{"formula": "SiOCH, modeled as methylated amorphous SiO2 with 2.8 Si-CH3 and 1.4 OH per nm²", "case": "(benzene)(1,3-cyclohexadiene)ruthenium adsorbed, surface cell area 1.45 nm²", "xc": "ωB97M-V//r2SCAN+rVV10", "remark": "not checked against measurements; one patch of a glass that a learned potential made; the slab may have a lower form", "molecular adsorption energy (negative if bound) [eV]": -0.91}
{"formula": "gas-phase ion-pair formation e⁻ + Si(OMe)3(OiPr) → Si(OMe)2(OiPr)⁺ + OCH3⁻ + e⁻", "xc": "r2SCAN-D4//ωB97X-D3(BJ)", "remark": "not checked against measurements", "thermochemical threshold energy at 0 K [eV]": 9.60}
{"formula": "amorphous In-Ga-Zn oxide (In:Ga:Zn = 2:1:1)", "case": "Ga atom (bonded to 4 O; 3.34 Å from the defect) at an O vacancy holding one H (charge +1; as H on metal; the missing O was bonded to 1 In, 1 Ga and 1 Zn; nearest metals Ga at 1.8 Å, In at 2.3 Å, Zn at 2.6 Å, Ga at 3.3 Å and Zn at 3.5 Å)", "xc": "HSE06 on r2SCAN geometries", "remark": "such values missed their lab check; a learned potential made the glass", "quadrupole coupling C_Q of ⁷¹Ga [MHz]": 17.2}
{"formula": "aqueous Si-Si hydrolysis in SiGe modeled as the SiH(GeH3)2-SiH3 cluster", "case": "direct pathway with no adduct intermediate, in pure water, 3 extra water molecules treated explicitly", "xc": "ωB97M-V/SMD//B3LYP-D4", "remark": "this method missed its lab check; in ωB97M-V/SMD it lies below a neighboring minimum, so is no barrier from that side", "Gibbs energy of the second transition state relative to the separated reactants (3 H transfers, 25 °C) [kJ/mol]": 127.8}
{"formula": "gaseous Zr(SH)4", "case": "name: tetrakis(sulfanyl)zirconium", "xc": "ωB97M-V//ωB97X-D3(BJ)", "change in the cation's energy on relaxing from the neutral's geometry [eV]": -0.82, "change in the anion's energy on relaxing from the neutral's geometry [eV]": -0.57}
{"formula": "CH2CNCH2 on the Al-terminated (100) surface of RuAl", "xc": "r2SCAN+rVV10//rev-vdW-DF2", "remark": "the same calculation in rev-vdW-DF2 missed its lab check", "formation energy (against CH4(g), NH3(g) and H2(g)) [eV]": 3.72}
{"formula": "reaction Ir(CH2CHCH2)3(g) + 1/2 [Al(N(CH3)2)3]2(g) → IrAl(s) + 3 CH3CHCH2(g) + 3 HCN(g) + 3 CH4(g)", "xc": "RPBE//rev-vdW-DF2", "remark": "this method missed its lab check, putting depositions too far uphill", "electronic reaction energy [eV]": -0.91, "reaction free energy with each gas at 1 bar (200 °C) [eV]": -7.34, "reaction free energy with each gas at 1 bar (300 °C) [eV]": -8.55, "reaction free energy with each gas at 1 bar (400 °C) [eV]": -9.75}
{"formula": "surface reaction C2H5_ads → C2H4_ads + H_ads on single-crystal Ru(10-11)", "xc": "harmonic transition-state theory on rev-vdW-DF2", "remark": "this method missed its lab check on barriers", "log10 of the forward rate constant in s⁻¹ (200 °C)": 11.5, "log10 of the forward rate constant in s⁻¹ (300 °C)": 11.7, "log10 of the forward rate constant in s⁻¹ (400 °C)": 11.9, "log10 of the backward rate constant in s⁻¹ (300 °C, per site at unit coverages)": 6.9}